| Compound | Symmetry | Method | Result | lab value |
|---|---|---|---|---|
| NiMnS2 | P3m1 | r²SCAN | theoretical density 4.21 g/cm3; cohesive energy per atom 4.13 eV/atom | - |
| WC | Fm-3m | r²SCAN | theoretical density 15.64 g/cm3; cohesive energy per atom 7.48 eV/atom; density of states at the Fermi level 0.50 per eV per atom | WC (P-6m2): cohesive energy 376 kcal/mol; WC (hexagonal, P-6m2): density 15630 kg/m³, or 15.63 g/cm³ |
| Cs2TlBiI6 | Fm-3m | r²SCAN | theoretical density 4.64 g/cm3; ΔE vs. competing phases 27 meV/atom; cohesive energy per atom 2.41 eV/atom | - |
| ordered Ge0.5Si0.5O2 | R3 | r²SCAN | theoretical density 2.38 g/cm3; ΔE vs. competing phases 62 meV/atom; cohesive energy per atom 5.68 eV/atom | - |